Calculated properties

V_O–2F complex near the interface of a-SiO$_2$ on a-InGaZnO$_4$, a-SiO$_2$ side of interface 1, d = 0.3 Å by HSE06 (remark: one site in one model; not checked against measurements) -> binding energy (positive if bound) relative to 2 free F atoms (charge +1 before and after) 7.98 eV, binding energy (positive if bound) relative to 2 free F atoms (charge 0 before and after) 9.60 eV
V_O–2F complex near the interface of a-HfO$_2$ on a-In$_3$GaZn$_2$O$_8$, a-In$_3$GaZn$_2$O$_8$ side of interface 1, d = 2.9 Å by r2SCAN (remark: one site in one model; includes a wider rearrangement of the stack; a lower structure may be missing; not checked against measurements) -> binding energy (positive if bound) relative to 2 free F atoms (Fermi level at the VBM of amorphous In3GaZn2O8) 6.64 eV, binding energy (positive if bound) relative to 2 free F atoms (Fermi level at mid-gap of amorphous In3GaZn2O8) 7.82 eV, binding energy (positive if bound) relative to 2 free F atoms (Fermi level at the CBM of amorphous In3GaZn2O8) 9.00 eV